{"compound": "Zn2TaN3", "space_group": "Cmc2_1", "system": "cadmium at an interstitial site", "method": "the study of a defect (r²SCAN, against HSE06's band edges)", "defect formation energy at mid-gap under the most favorable growth conditions [eV]": 3.58, "interstitial formation energy at mid-gap (elemental reference) [eV]": 3.58}
{"compound": "BiZr2O2", "space_group": "P-3m1", "method": "r²SCAN+rVV10", "formation energy per atom [eV per atom]": -2.24}